First-principles data

Y<sub>3</sub>Au<sub>5</sub>(10-10) (P-62m), 12.6 Å film by PET-OMat-S (machine-learned potential) -> surface energy γ 1.06 J/m2
Ti<sub>2</sub>Ga(001) (Cmcm), 4.5 Å film by r2SCAN+SOC (remark: doubtful: it includes the strain energy of another functional's geometry) -> surface energy γ 1.96 J/m2
Nb<sub>6</sub>WMo<sub>5</sub>(001) (Immm), 6.8 Å film by PET-MAD-S 1.6 (machine-learned potential) -> surface energy γ 2.63 J/m2
CoNi(11-20) (P-6m2), 3.7 Å film by BEEF-vdW (remark: doubtful: it includes the strain energy of another functional's geometry) -> surface energy γ 2.43 J/m2